Simulation summary

formula & space group & system & theory & remark & result & expt. \\
\hline
tetragonal Nb₅Ge₃ & I4/mcm & temperature: 300 K & DFT (r2SCAN) & metallic, and in good metals electrons carry most of the heat; the lattice part leaves out scattering by electrons, so may be too high & electronic thermal conductivity from the Wiedemann–Franz law at 300 K 21 W/mK; a-axis lattice thermal conductivity 9.4 W/mK; κL,b 9.4 W/mK; κph ∥ c 9.0 W/mK & - \\
Ti2Ag & I4/mmm & at 300 K & DFT (r2SCAN) & metallic, and in good metals electrons carry most of the heat; the lattice part leaves out scattering by electrons, so may be too high & electronic thermal conductivity from the Wiedemann–Franz law at 300 K 33 W/mK; a-axis lattice thermal conductivity 12 W/mK; κL,b 12 W/mK; κph ∥ c 5.7 W/mK & - \\
PtTe2 & P-3m1 & at 300 K & r²SCAN+rVV10 & metallic, and in good metals electrons carry most of the heat; the lattice part leaves out scattering by electrons, so may be too high & Wiedemann–Franz estimate of the electron thermal conductivity in r2SCAN at 300 K 22 W/mK; a-axis lattice thermal conductivity 18 W/mK; κL,b 18 W/mK; κph ∥ c 3.4 W/mK & - \\
tetragonal Ta & P4̄2₁m & temperature: 300 K & DFT (r2SCAN) & metallic, and in good metals electrons carry most of the heat; the lattice part leaves out scattering by electrons, so may be too high & electronic thermal conductivity from the Wiedemann–Franz law at 300 K 3.7 W/mK; a-axis lattice thermal conductivity 6.4 W/mK; κL,b 6.4 W/mK; κph ∥ c 12 W/mK & Ta (Im-3m): thermal conductivity = 54.4 W/(m K) (annealed); Ta (bcc, Im-3m): thermal conductivity = 54.4 W/(m K) (293 K) \\